[r2SCAN+SOC] PtZn7 in Fm-3m, no. 225: formation energy = -0.16 eV/atom